First-principles data

Task: estimate the r²SCAN+rVV10 result for K4SnSe4 (space group Pnma).
Answer: ⟨V_Bader⟩(K) 23.3 Å3, ⟨V_Bader⟩(Sn) 20.3 Å3 and ⟨V_Bader⟩(Se) 45.9 Å3

Task: estimate the r²SCAN result for Zn3AuBa4 (space group Pmm2).
Answer: ⟨V_Bader⟩(Ba) 34.5 Å3, ⟨V_Bader⟩(Au) 39.6 Å3 and ⟨V_Bader⟩(Zn) 33.2 Å3